a mean-field microkinetic model on rev-vdW-DF2 (worse than guessing on published processes) run on thermal ALD of Rh on Rh(211) from RhCp(CO)2, then NH3, doses: 10 Pa for 2 s then 100 Pa for 10 s, with 5 s purges (remark: this model missed its lab check; every site acts as a step edge in the model; the precursor already loosens a ligand as it lands; the model has no sink for the precursor's carbon, so any that stays limits growth; no growth of Rh, with solid C favoured; that may be false, as this functional puts deposition too far uphill) finished: net Rh growth per cycle (100 °C) = 0.0050 atoms/nm², net Rh growth per cycle (200 °C) = 0.00 atoms/nm², net Rh growth per cycle (300 °C) = 0.00 atoms/nm²
a mean-field microkinetic model on rev-vdW-DF2 (worse than guessing on published processes) run on thermal ALD of RhSi on Si-terminated MnP-type RhSi(011) (axes b < a < c) from Rh(acac)(CO)2, then SiH4, then H2, doses: 10 Pa for 2 s then 100 Pa for 10 s then 100 Pa for 10 s, with 5 s purges, acac: acetylacetonate (remark: this model missed its lab check; growth from the precursor alone may be false; the precursor already loosens a ligand as it lands; the model has no sink for the precursor's carbon, so any that stays limits growth; no growth of RhSi, with solid SiO2 favoured; that may be false, as this functional puts deposition too far uphill) finished: net Rh growth per cycle (200 °C) = 0.00 atoms/nm², net Si growth per cycle (200 °C) = 0.00 atoms/nm²